DFT results

a study of an altermagnet's splitting in HSE06 (with r²SCAN+U's k-mesh correction) run on orthorhombic NiLa2O4 [Cmce, No. 64] finished: HSE06-calculated average altermagnetic (AM) splitting of opposite-spin bands = 0.013 eV
a test of r²SCAN's magnetic order (no splitting calculated) run on perovskite CuKF3 [I4/mcm, No. 140] finished: HSE06-calculated average altermagnetic (AM) splitting of opposite-spin bands = 0.000 eV